DFT results

Calculations on the gas-phase dissociative ionization e⁻ + InMe3(PH3) → InMe3 + PH3⁺ + 2 e⁻ with ωB97M-V//ωB97X-D3(BJ) (remark: not checked against measurements) yield a thermochemical threshold at 0 K of 10.12 eV.
Calculations on the gas-phase ion-pair formation e⁻ + MoCp(CO)3 → Mo(CO)3⁺ + Cp⁻ + e⁻ with r2SCAN-D4//ωB97X-D3(BJ) (remark: not checked against measurements) yield a thermochemical threshold at 0 K of 10.21 eV.